Calculations on Hf2SnS2Se4 (space group P3m1) (at 3 GPa) with r2SCANh yield a calculated smallest direct gap of 2.094 eV. With HSE06+D3, we obtain for CS₂ (space group P4₂/mnm, tetragonal) (remark: doubtful) a hole mass (harmonic mean over directions) of 1.132 m_e. Calculations on La₄NiPdN₄ (space group Cmmm, orthorhombic) with r2SCAN yield a longest distance from Pd to its first shell of neighbours of 2.084 Å. Calculations on V₅Ta (space group P6̄2m, hexagonal) with HSE12s+SOC yield a calculated band gap of 0.0 eV.